Computed values

GGA-PBE gives bcc Fe (#229) a bulk modulus of 197 GPa. Experiment gives it a bulk modulus of 169.8 GPa (bcc).
GGA-PBEsol gives cubic K2SnBr6 (Fm-3m) a bulk modulus of 14 GPa. Measurements on K2SnBr6 (phase not stated) find a bulk modulus of 12.5 GPa.